Relaxed structures from a DFT study of these cases:
- an O vacancy with added 2 F near the interface of SiO2 on the polar faces of 4H-SiC
- an O vacancy near the interface of SiO2 on the polar faces of 4H-SiC

They can include metastable forms and reference structures, such as a clean host or a free molecule. Learned potentials proposed many of the starting structures, and made any amorphous part.

A periodic cell (C91F2H8O62Si120, charge +1, net moment 1 μB), relaxed in r2SCAN:
283
Lattice="11.0972 0 0 -0.4268 11.089 0 -0.8096 0.6209 25.9901" pbc="T T T"
C 4.056 4.643 0.512
C 4.923 1.635 0.635
C 3.162 7.631 0.631
C 10.842 0.121 0.749
C 7.95 1.042 0.735
C 1.881 2.385 0.742
C 10.004 3.062 0.749
C 9.155 6.054 0.737
C 6.145 6.871 0.692
C 8.264 9.041 0.698
C 2.306 10.565 0.745
C 7.021 3.889 0.765
C 1.03 5.308 0.769
C 0.173 8.3 0.77
C 5.292 9.821 0.779
Si 3.619 2.904 1.223
Si 2.786 5.87 1.212
Si 6.58 2.177 1.341
Si 5.732 5.136 1.285
Si 7.839 7.331 1.333
Si 4.867 8.094 1.328
Si 1.884 8.826 1.33
Si 7.018 10.33 1.271
Si 4.019 11.048 1.349
Si 1.45 0.666 1.364
Si 0.596 3.576 1.361
Si 8.729 4.317 1.362
Si -0.24 6.587 1.36
Si 9.973 9.51 1.36
Si 9.627 1.375 1.478
C 2.757 5.851 3.144
C 1.461 0.674 3.248
C 6.585 2.153 3.228
C 3.613 2.901 3.155
C 0.612 3.614 3.243
C 8.729 4.36 3.24
C 5.724 5.116 3.189
C -0.235 6.572 3.236
C 7.87 7.322 3.217
C 4.872 8.077 3.214
C 1.894 8.81 3.22
C 9.994 9.527 3.244
C 7.025 10.316 3.188
C 4.025 11.039 3.232
C 9.597 1.395 3.316
Si 3.176 1.183 3.848
Si 5.301 3.392 3.836
Si 2.334 4.129 3.815
Si 7.433 5.598 3.842
Si 4.45 6.349 3.83
Si 1.483 7.077 3.833
Si 6.584 8.577 3.829
Si 6.159 0.433 3.856
Si 0.203 1.902 3.908
Si 8.29 2.638 3.876
Si 10.436 4.85 3.867
Si 9.576 7.808 3.866
Si 3.596 9.311 3.858
Si 0.61 10.033 3.869
Si 8.719 10.758 3.886
C 6.162 0.418 5.749
C 5.306 3.383 5.738
C 2.336 4.126 5.727
C 7.437 5.597 5.736
C 4.451 6.346 5.73
C 1.482 7.075 5.733
C 6.585 8.567 5.729
C 3.177 1.174 5.753
C 0.195 1.901 5.785
C 8.291 2.635 5.76
C 10.437 4.853 5.752
C 9.58 7.808 5.754
C 3.6 9.305 5.754
C 0.615 10.033 5.766
C 8.719 10.758 5.77
Si 1.476 0.67 6.398
Si 9.574 1.398 6.38
Si 6.58 2.139 6.374
Si 3.607 2.893 6.383
Si 0.633 3.631 6.375
Si 8.724 4.363 6.364
Si 5.727 5.111 6.359
Si 2.756 5.846 6.376
Si -0.223 6.579 6.364
Si 7.862 7.328 6.356
Si 4.88 8.069 6.37
Si 1.9 8.799 6.383
Si 10.006 9.533 6.391
Si 7.011 10.279 6.391
Si 4.03 11.027 6.388
C 8.725 4.36 8.244
C 5.721 5.114 8.242
C -0.219 6.584 8.242
C 7.857 7.335 8.233
C 1.472 0.673 8.289
C 9.57 1.394 8.255
C 6.575 2.129 8.258
C 3.607 2.889 8.283
C 0.637 3.632 8.255
C 2.752 5.845 8.275
C 4.881 8.068 8.265
C 1.9 8.799 8.275
C 10.004 9.538 8.277
C 7.008 10.282 8.284
C 4.028 11.024 8.285
Si 6.988 3.858 8.84
Si 9.158 6.115 8.829
Si 7.87 0.918 8.919
Si 4.877 1.653 8.943
Si 1.904 2.402 8.927
Si 10.034 3.108 8.854
Si 4.028 4.61 8.92
Si 1.048 5.348 8.913
Si 6.16 6.833 8.892
Si 3.184 7.567 8.919
Si 0.193 8.302 8.903
Si 8.292 9.047 8.906
Si 5.304 9.786 8.926
Si 2.326 10.524 8.918
Si -0.669 11.267 8.911
C 10.045 3.095 10.717
C 6.977 3.849 10.691
C 9.155 6.121 10.677
C 7.872 0.924 10.829
C 1.9 2.411 10.832
C 4.031 4.611 10.826
C 1.045 5.344 10.822
C 6.159 6.832 10.787
C 3.186 7.57 10.824
C 0.186 8.297 10.793
C 8.289 9.046 10.8
C 5.302 9.786 10.829
C 2.32 10.526 10.806
C -0.675 11.276 10.802
C 4.873 1.652 10.87
Si 8.721 4.36 11.113
Si 1.463 0.678 11.421
Si 5.762 5.096 11.4
Si -0.267 6.564 11.409
Si 7.872 7.302 11.4
Si 1.887 8.802 11.431
Si 10.004 9.546 11.409
Si 9.578 1.428 11.468
Si 6.597 2.166 11.463
Si 3.592 2.904 11.512
Si 0.595 3.625 11.47
Si 2.755 5.847 11.467
Si 4.893 8.064 11.476
Si 7.012 10.282 11.453
Si 4.012 11.001 11.491
C 8.736 4.334 12.837
C 1.47 0.676 13.275
C 5.81 5.078 13.277
C -0.292 6.533 13.308
C 7.895 7.268 13.293
C 1.871 8.796 13.303
C 10.01 9.557 13.276
C 7.014 10.278 13.339
C 9.578 1.45 13.443
C 6.613 2.174 13.393
C 0.559 3.624 13.419
C 2.777 5.858 13.37
C 4.913 8.054 13.415
C 4.012 10.979 13.409
C 3.576 2.919 13.471
Si 7.629 5.438 13.816
Si 8.347 2.879 13.901
Si 10.188 4.794 13.87
Si 4.547 6.298 13.94
Si 1.413 7.074 13.914
Si 9.588 7.815 13.865
Si 0.61 10.046 13.903
Si 6.16 0.426 13.982
Si 3.155 1.146 13.981
Si 0.22 1.873 14.013
Si 5.34 3.412 13.978
Si 6.655 8.526 13.982
Si 8.721 10.775 13.951
Si 2.238 4.196 14.06
Si 3.548 9.215 14.051
C 8.709 4.409 15.164
H 1.249 7.148 15.359
O 9.532 7.946 15.493
O 0.662 10.212 15.547
O 6.043 0.427 15.593
O 2.949 1.022 15.61
O 5.506 3.622 15.605
O 4.789 6.16 15.564
O 6.983 8.56 15.611
O 8.727 10.515 15.58
O 0.427 1.659 15.669
O 1.979 4.48 15.671
O 3.318 8.938 15.663
Si 1.524 0.541 16.248
H 8.688 4.451 16.25
Si 8.48 9.005 16.156
Si 5.179 4.909 16.538
H 10.398 1.75 17.113
Si 2.389 5.129 17.114
O 2.436 6.744 17.098
Si 3.072 8.24 17.129
Si 6.213 0.735 17.161
O 7.434 1.78 17.314
O 3.869 4.559 17.414
O 6.27 5.276 17.661
O 8.753 8.945 17.719
O 4.871 1.431 17.762
O 4.536 8.172 17.794
O 1.209 11.492 17.847
O 6.083 10.39 17.868
O 9.997 1.493 17.954
O 2.079 9.098 18.076
O 1.491 4.578 18.338
Si 8.595 2.136 18.386
O 8.736 3.756 18.517
Si 5.577 9.054 18.646
O 8.951 6.46 18.7
O 6.774 8.046 19.048
Si 8.386 7.963 18.951
Si 1.467 10.311 18.962
Si 4.547 2.202 19.158
O 2.987 2.598 19.288
Si 5.88 5.025 19.26
O 5.487 3.468 19.405
Si 8.703 5.056 19.488
Si 1.874 3.697 19.663
H 4.827 5.918 19.734
O 0.06 9.99 19.679
O 8.138 1.432 19.771
O 4.853 9.548 19.989
O 7.228 5.207 20.132
O 0.518 2.982 20.187
O 2.499 10.655 20.182
O 4.958 1.155 20.311
O 9.042 8.554 20.289
O 9.787 4.848 20.666
Si 4.052 10.753 20.683
Si 10.076 9.664 20.837
O 2.414 4.652 20.888
Si 8.655 1.145 21.269
Si -0.52 3.574 21.296
O 9.229 10.959 21.311
O 9.519 2.444 21.72
O 1.002 6.678 21.78
O -0.276 9.001 22.116
O 7.338 0.923 22.206
Si 1.621 5.232 22.187
O 4.512 10.653 22.237
O 0.405 4.175 22.504
Si 0.143 7.603 22.792
F 7.501 6.297 22.857
Si 5.603 11.543 23.057
O 9.951 6.743 23.251
O 2.501 5.516 23.522
O 5.197 1.612 23.785
Si 8.665 6.012 23.869
O 8.627 4.389 24.021
O 1.099 7.904 24.075
O 4.09 3.72 24.239
O 9.744 2.053 24.311
O 5.06 6.007 24.322
O 3.896 8.181 24.262
O 6.614 8.325 24.28
O 2.355 10.11 24.328
O 8.683 10.401 24.328
O 6.133 10.728 24.341
O -0.018 11.256 24.32
O 2.61 1.587 24.358
Si 3.657 5.196 24.607
Si 4.062 2.216 24.732
Si 5.288 7.537 24.81
Si 2.404 8.556 24.762
Si 7.28 9.726 24.838
Si 1.482 11.325 24.887
Si 9.617 11.647 24.87
Si 8.75 3.126 25.02
O 7.418 2.128 25.335
F 0.123 5.732 25.332
O 8.379 6.721 25.291
H 0.993 3.011 25.636
H 6.225 4.488 25.661
H -0.65 8.897 25.663
H 4.452 10.45 25.676

A periodic cell (C91F2H8O62Si120, charge -1, net moment 1 μB), relaxed in r2SCAN:
283
Lattice="11.0972 0 0 -0.4268 11.089 0 -0.8096 0.6209 25.9901" pbc="T T T"
C 4.063 4.634 0.523
C 4.927 1.624 0.64
C 3.174 7.625 0.648
C 1.882 2.376 0.729
C 9.981 3.032 0.75
C 6.16 6.853 0.697
C 8.266 9.018 0.702
C 10.841 0.11 0.759
C 7.94 0.996 0.781
C 7.024 3.869 0.78
C 9.152 6.032 0.754
C 0.177 8.292 0.776
C 5.297 9.804 0.794
C 2.308 10.556 0.753
C 1.054 5.336 0.919
Si 3.618 2.895 1.222
Si 2.782 5.861 1.204
Si 0.586 3.594 1.285
Si 5.744 5.119 1.29
Si -0.234 6.566 1.343
Si 7.857 7.303 1.348
Si 4.88 8.075 1.335
Si 1.886 8.813 1.334
Si 7.024 10.301 1.295
Si 1.448 0.662 1.363
Si 6.588 2.159 1.354
Si 8.734 4.302 1.372
Si 9.976 9.495 1.36
Si 4.025 11.034 1.352
Si 9.624 1.362 1.487
C 6.584 2.145 3.244
C 3.614 2.893 3.157
C 0.612 3.607 3.22
C 5.73 5.108 3.199
C 2.774 5.849 3.162
C -0.246 6.574 3.246
C 7.868 7.317 3.238
C 4.879 8.068 3.225
C 1.896 8.803 3.227
C 7.027 10.3 3.21
C 4.028 11.03 3.239
C 1.463 0.668 3.25
C 9.598 1.385 3.33
C 8.729 4.346 3.257
C 9.994 9.52 3.251
Si 3.178 1.176 3.845
Si 5.304 3.385 3.838
Si 2.33 4.124 3.801
Si 7.44 5.587 3.847
Si 4.458 6.34 3.838
Si 1.481 7.065 3.829
Si 6.589 8.564 3.842
Si 6.164 0.423 3.861
Si 0.206 1.902 3.899
Si 8.294 2.628 3.883
Si 10.442 4.843 3.858
Si 9.576 7.8 3.872
Si 3.6 9.3 3.857
Si 0.611 10.025 3.867
Si 8.724 10.749 3.892
C 5.309 3.38 5.745
C 2.338 4.121 5.726
C 7.442 5.593 5.747
C 4.458 6.343 5.742
C 1.485 7.071 5.737
C 6.588 8.562 5.745
C 6.165 0.414 5.758
C 3.181 1.17 5.756
C 0.199 1.899 5.785
C 8.293 2.628 5.77
C 10.442 4.849 5.754
C 9.582 7.806 5.765
C 3.604 9.3 5.759
C 0.618 10.03 5.769
C 8.722 10.753 5.779
Si 1.478 0.669 6.394
Si 9.578 1.395 6.379
Si 6.583 2.136 6.375
Si 3.608 2.892 6.379
Si 0.636 3.629 6.37
Si 8.729 4.359 6.364
Si 5.731 5.109 6.362
Si 2.758 5.842 6.37
Si -0.221 6.576 6.361
Si 7.865 7.324 6.36
Si 4.883 8.066 6.374
Si 1.902 8.795 6.38
Si 10.008 9.529 6.393
Si 7.014 10.276 6.394
Si 4.032 11.024 6.386
C 8.732 4.358 8.249
C 5.728 5.112 8.249
C -0.214 6.582 8.246
C 7.863 7.333 8.242
C 1.477 0.671 8.29
C 9.577 1.393 8.258
C 6.581 2.128 8.263
C 3.612 2.887 8.285
C 0.642 3.63 8.256
C 2.757 5.843 8.277
C 4.886 8.066 8.272
C 1.905 8.797 8.278
C 10.011 9.536 8.284
C 7.014 10.281 8.291
C 4.033 11.022 8.289
Si 6.994 3.859 8.84
Si 9.163 6.114 8.829
Si 7.875 0.919 8.916
Si 4.882 1.654 8.938
Si 1.908 2.403 8.921
Si 10.039 3.108 8.851
Si 4.033 4.611 8.916
Si 1.052 5.348 8.908
Si 6.165 6.833 8.891
Si 3.187 7.567 8.916
Si 0.197 8.301 8.901
Si 8.297 9.047 8.906
Si 5.309 9.787 8.924
Si 2.33 10.524 8.914
Si -0.665 11.267 8.908
C 10.052 3.097 10.717
C 6.987 3.85 10.694
C 9.163 6.121 10.682
C 7.879 0.925 10.832
C 1.908 2.412 10.832
C 4.038 4.613 10.827
C 1.052 5.346 10.823
C 6.167 6.833 10.792
C 3.193 7.571 10.826
C 0.194 8.298 10.797
C 8.297 9.048 10.806
C 5.311 9.787 10.832
C 2.328 10.527 10.807
C -0.667 11.276 10.804
C 4.881 1.654 10.871
Si 8.734 4.357 11.112
Si 1.473 0.678 11.414
Si 5.772 5.095 11.395
Si -0.256 6.564 11.405
Si 7.883 7.302 11.397
Si 1.898 8.802 11.426
Si 10.015 9.546 11.406
Si 9.588 1.427 11.46
Si 6.607 2.166 11.457
Si 3.601 2.905 11.503
Si 0.605 3.625 11.461
Si 2.765 5.847 11.46
Si 4.903 8.063 11.469
Si 7.021 10.282 11.45
Si 4.023 11.001 11.483
C 8.741 4.341 12.837
C 1.479 0.681 13.272
C 5.817 5.083 13.277
C -0.283 6.537 13.31
C 7.903 7.274 13.297
C 1.881 8.801 13.304
C 10.019 9.562 13.278
C 7.022 10.283 13.343
C 9.586 1.454 13.444
C 6.621 2.179 13.393
C 0.567 3.63 13.418
C 2.785 5.863 13.368
C 4.922 8.058 13.414
C 4.022 10.984 13.406
C 3.584 2.926 13.468
Si 7.638 5.441 13.811
Si 8.357 2.882 13.896
Si 10.197 4.796 13.865
Si 4.556 6.302 13.931
Si 1.423 7.077 13.909
Si 9.598 7.818 13.863
Si 0.621 10.051 13.899
Si 8.731 10.779 13.948
Si 6.169 0.432 13.979
Si 3.167 1.152 13.967
Si 0.229 1.878 14.002
Si 5.349 3.416 13.971
Si 6.665 8.529 13.979
Si 3.561 9.221 14.043
Si 2.248 4.201 14.054
C 8.72 4.41 15.163
H 1.265 7.153 15.356
O 9.542 7.948 15.494
O 0.678 10.224 15.546
O 6.047 0.441 15.595
O 2.966 1.038 15.598
O 5.513 3.627 15.603
O 4.795 6.167 15.56
O 6.992 8.564 15.613
O 8.737 10.517 15.581
O 0.439 1.672 15.663
O 1.991 4.495 15.67
O 3.343 8.952 15.662
Si 1.542 0.559 16.233
H 8.7 4.451 16.25
Si 8.491 9.006 16.156
Si 5.189 4.917 16.53
H 10.391 1.768 17.099
Si 2.404 5.146 17.109
O 2.463 6.763 17.102
Si 3.104 8.258 17.127
Si 6.214 0.753 17.16
O 7.43 1.804 17.316
O 3.881 4.568 17.41
O 6.278 5.292 17.654
O 8.766 8.946 17.72
O 1.677 0.438 17.83
O 4.869 1.44 17.769
O 4.569 8.186 17.796
O 9.993 1.512 17.942
O 6.098 10.411 17.869
O 2.114 9.125 18.071
O 1.503 4.607 18.336
Si 8.593 2.148 18.392
O 8.732 3.766 18.539
O 8.958 6.47 18.716
Si 5.6 9.077 18.657
Si 1.489 10.343 18.945
Si 8.419 7.982 18.975
O 6.804 8.088 19.083
Si 4.551 2.222 19.164
O 3 2.646 19.308
Si 5.888 5.039 19.254
O 5.508 3.478 19.392
Si 8.705 5.07 19.513
O 0.059 10.048 19.613
Si 1.874 3.739 19.676
H 4.824 5.923 19.718
O 8.139 1.419 19.764
O 4.852 9.575 19.982
O 7.224 5.23 20.133
O 0.518 2.997 20.161
O 2.506 10.681 20.178
O 4.958 1.178 20.319
O 9.119 8.562 20.291
O 9.794 4.849 20.677
Si 4.056 10.774 20.693
Si -0.958 9.695 20.829
O 2.378 4.708 20.9
Si 8.656 1.134 21.268
Si -0.518 3.564 21.29
O 9.244 10.961 21.297
O 9.521 2.435 21.697
O 0.901 6.666 21.845
O -0.09 9.108 22.054
O 7.339 0.904 22.196
Si 1.575 5.248 22.226
O 4.514 10.662 22.24
O 0.413 4.125 22.497
Si 0.107 7.694 22.833
F 7.698 6.214 22.889
Si 5.612 11.541 23.076
O 9.787 7.155 23.281
O 2.47 5.513 23.551
O 5.201 1.62 23.777
O 8.27 4.284 24.034
Si 8.853 5.92 23.985
O 1.112 7.891 24.108
O 4.051 3.708 24.232
O 6.593 8.335 24.241
O 9.702 2.042 24.31
O 5.045 5.989 24.314
O 3.908 8.172 24.282
O 2.354 10.098 24.336
O 8.684 10.395 24.333
O 6.14 10.724 24.348
O -0.023 11.269 24.331
O 2.622 1.563 24.358
Si 3.648 5.188 24.621
F -0.805 5.319 24.635
Si 4.065 2.209 24.739
Si 5.312 7.512 24.81
Si 2.419 8.545 24.784
Si 7.285 9.701 24.836
Si 1.48 11.312 24.898
Si 9.603 11.652 24.88
Si 8.662 3.099 25.014
O 8.189 6.663 25.321
O 7.394 2.034 25.378
H 1.013 2.985 25.622
H 6.254 4.483 25.674
H -0.65 8.888 25.669
H 4.468 10.432 25.691

A periodic cell (C91F2H8O62Si120, charge -1, net moment 1 μB), relaxed in r2SCAN:
283
Lattice="11.0972 0 0 -0.4268 11.089 0 -0.8096 0.6209 25.9901" pbc="T T T"
Si 0.619 3.656 0.54
C 4.052 4.646 0.531
C 4.933 1.629 0.646
C 1.93 2.341 0.661
C 9.946 3.056 0.659
C 6.136 6.87 0.718
C 3.156 7.631 0.666
C 8.257 9.045 0.72
C 2.3 10.562 0.749
C 10.838 0.134 0.75
C 7.93 1.033 0.771
C 7.014 3.894 0.797
C 9.155 6.055 0.76
C 0.165 8.306 0.796
C 5.288 9.817 0.793
C 1.042 5.374 0.924
Si 3.616 2.903 1.237
Si 2.764 5.867 1.247
Si 5.727 5.135 1.314
Si 7.843 7.326 1.347
Si 7.012 10.331 1.299
Si 1.448 0.686 1.371
Si 6.58 2.18 1.374
Si 8.74 4.315 1.369
Si -0.232 6.579 1.394
Si 4.861 8.093 1.353
Si 1.876 8.828 1.353
Si 9.973 9.521 1.375
Si 4.016 11.047 1.36
Si 9.633 1.405 1.464
C 1.459 0.689 3.25
C 3.613 2.912 3.161
C 8.736 4.368 3.246
C 5.726 5.127 3.213
C 2.78 5.871 3.183
C 7.87 7.332 3.232
C 4.875 8.088 3.235
C 1.892 8.823 3.239
C 7.024 10.326 3.208
C 4.023 11.047 3.243
C 9.598 1.418 3.306
C 6.581 2.166 3.255
C 0.623 3.647 3.274
C -0.249 6.602 3.273
C 9.991 9.545 3.257
Si 3.171 1.198 3.849
Si 5.296 3.402 3.849
Si 2.303 4.138 3.797
Si 7.444 5.601 3.848
Si 1.482 7.081 3.846
Si 6.588 8.585 3.842
Si 6.158 0.443 3.866
Si 0.215 1.964 3.874
Si 8.298 2.652 3.88
Si 10.469 4.844 3.852
Si 4.455 6.358 3.855
Si 9.576 7.822 3.883
Si 3.596 9.32 3.869
Si 0.609 10.052 3.874
Si 8.725 10.783 3.886
C 2.349 4.14 5.74
C 7.441 5.608 5.747
C 6.588 8.578 5.745
C 6.162 0.429 5.761
C 3.178 1.187 5.76
C 0.195 1.908 5.782
C 8.295 2.646 5.768
C 5.308 3.394 5.753
C 10.433 4.872 5.764
C 4.46 6.36 5.754
C 1.484 7.086 5.75
C 9.577 7.827 5.772
C 3.602 9.316 5.767
C 0.616 10.045 5.774
C 8.72 10.774 5.775
Si 1.471 0.687 6.394
Si 9.582 1.413 6.377
Si 6.584 2.152 6.375
Si 3.605 2.91 6.385
Si 0.636 3.644 6.356
Si 8.732 4.377 6.366
Si 5.731 5.123 6.367
Si 2.759 5.852 6.379
Si -0.226 6.588 6.366
Si 7.863 7.339 6.363
Si 4.883 8.082 6.379
Si 1.899 8.809 6.386
Si 10.005 9.549 6.393
Si 7.013 10.293 6.393
Si 4.028 11.04 6.39
C 7.86 7.342 8.245
C 1.476 0.682 8.294
C 9.575 1.403 8.26
C 6.58 2.137 8.265
C 3.611 2.895 8.293
C 0.641 3.639 8.255
C 8.728 4.367 8.254
C 5.727 5.121 8.255
C 2.756 5.854 8.287
C -0.217 6.594 8.252
C 4.885 8.077 8.277
C 1.903 8.809 8.284
C 10.008 9.548 8.286
C 7.013 10.291 8.291
C 4.031 11.032 8.293
Si 10.04 3.118 8.85
Si 6.993 3.867 8.843
Si 9.161 6.122 8.83
Si 7.874 0.929 8.916
Si 4.88 1.663 8.941
Si 1.905 2.413 8.923
Si 4.03 4.618 8.92
Si 1.049 5.355 8.908
Si 6.162 6.841 8.894
Si 3.184 7.577 8.919
Si 0.194 8.311 8.903
Si 8.295 9.056 8.905
Si 5.307 9.796 8.926
Si 2.327 10.534 8.917
Si -0.666 11.278 8.909
C 10.05 3.1 10.719
C 6.984 3.853 10.699
C 9.16 6.124 10.684
C 7.878 0.928 10.834
C 1.905 2.415 10.838
C 4.036 4.615 10.834
C 1.05 5.348 10.827
C 6.164 6.836 10.796
C 3.191 7.575 10.831
C 0.191 8.302 10.8
C 8.295 9.051 10.805
C 5.308 9.791 10.835
C 2.324 10.531 10.812
C -0.669 11.281 10.808
C 4.879 1.656 10.876
Si 8.731 4.359 11.112
Si 1.47 0.681 11.419
Si 5.769 5.097 11.397
Si -0.259 6.566 11.403
Si 7.88 7.304 11.396
Si 1.895 8.805 11.427
Si 10.012 9.549 11.405
Si 7.02 10.284 11.448
Si 9.586 1.431 11.461
Si 6.605 2.168 11.458
Si 3.599 2.904 11.505
Si 0.602 3.626 11.462
Si 2.762 5.849 11.46
Si 4.899 8.066 11.471
Si 4.019 11.004 11.485
C 8.738 4.339 12.839
C 1.475 0.677 13.282
C 5.814 5.08 13.281
C -0.286 6.535 13.308
C 7.9 7.272 13.296
C 1.878 8.798 13.306
C 10.015 9.56 13.279
C 7.022 10.278 13.34
C 6.619 2.175 13.397
C 0.564 3.625 13.424
C 2.783 5.86 13.371
C 4.918 8.056 13.419
C 4.016 10.981 13.411
C 9.584 1.452 13.45
C 3.582 2.918 13.476
Si 7.635 5.439 13.811
Si 8.355 2.88 13.897
Si 10.195 4.794 13.865
Si 4.554 6.299 13.933
Si 1.419 7.073 13.907
Si 9.596 7.815 13.858
Si 0.616 10.044 13.899
Si 8.728 10.776 13.949
Si 6.168 0.423 13.97
Si 3.16 1.145 13.982
Si 0.226 1.873 14.011
Si 5.347 3.41 13.972
Si 2.249 4.194 14.048
Si 6.662 8.525 13.977
Si 3.556 9.217 14.044
C 8.717 4.41 15.165
H 1.256 7.147 15.354
O 9.541 7.94 15.491
O 0.666 10.201 15.549
O 6.054 0.403 15.586
O 2.953 1.014 15.619
O 5.512 3.617 15.606
O 4.797 6.162 15.565
O 6.99 8.555 15.613
O 8.733 10.51 15.584
O 0.434 1.651 15.676
O 2.004 4.471 15.667
O 3.331 8.944 15.667
Si 8.489 8.996 16.149
Si 1.528 0.527 16.25
H 8.697 4.45 16.251
Si 5.195 4.91 16.528
Si 6.231 0.702 17.147
H 10.407 1.718 17.085
Si 2.41 5.126 17.099
O 2.448 6.741 17.093
Si 3.088 8.234 17.121
O 7.447 1.75 17.308
O 3.891 4.569 17.42
O 6.291 5.27 17.655
O 8.766 8.922 17.716
O 4.889 1.388 17.758
O 4.551 8.153 17.792
O 10.012 1.458 17.93
O 6.111 10.361 17.858
O 1.201 11.459 17.854
O 2.099 9.079 18.086
O 1.51 4.571 18.318
Si 8.612 2.089 18.378
O 8.741 3.709 18.515
Si 5.598 9.031 18.64
O 8.961 6.421 18.676
Si 8.405 7.927 18.938
O 6.792 8.02 19.046
Si 1.479 10.286 18.973
Si 4.573 2.175 19.144
O 3.015 2.579 19.249
Si 5.903 5 19.249
O 5.519 3.439 19.378
Si 8.721 5.018 19.474
Si 1.904 3.679 19.629
H 4.85 5.885 19.737
O 0.098 9.934 19.73
O 8.169 1.357 19.753
O 4.875 9.536 19.978
O 0.546 2.942 20.113
O 7.25 5.177 20.124
O 2.524 10.645 20.179
O 4.977 1.141 20.31
O 9.072 8.493 20.28
O 9.818 4.803 20.634
Si 4.075 10.736 20.684
O 2.453 4.628 20.852
Si -0.999 9.587 20.875
Si -0.482 3.519 21.24
Si 8.682 1.085 21.261
O 9.242 10.886 21.323
O 9.565 2.385 21.663
O 1.016 6.621 21.786
O 7.356 0.89 22.184
Si 1.657 5.178 22.171
O -0.298 8.895 22.165
O 4.536 10.625 22.232
O 0.468 4.088 22.422
F 7.532 6.39 22.832
Si 0.142 7.491 22.841
Si 5.622 11.527 23.057
O 9.987 6.58 23.287
O 2.525 5.457 23.507
O 5.205 1.613 23.732
Si 8.624 5.954 23.878
O 8.384 4.339 23.951
O 1.09 7.763 24.134
O 2.677 1.513 24.337
O 9.562 1.996 24.265
O 4.109 3.701 24.264
O 5.05 6.006 24.332
O 3.872 8.175 24.293
O 6.596 8.316 24.316
O 2.231 10.033 24.302
O 8.695 10.357 24.348
O 6.149 10.72 24.337
O -0.036 11.351 24.31
Si 3.66 5.175 24.637
Si 4.099 2.191 24.745
Si 5.267 7.532 24.848
Si 2.368 8.506 24.806
F -0.14 4.453 24.888
Si 7.281 9.711 24.869
Si 1.464 11.307 24.895
Si 9.582 11.653 24.879
Si 8.585 3.094 24.976
O 7.27 2.113 25.345
O 8.403 6.675 25.299
H 1.273 2.757 25.582
H 6.209 4.491 25.693
H -0.658 8.894 25.69
H 4.45 10.44 25.69
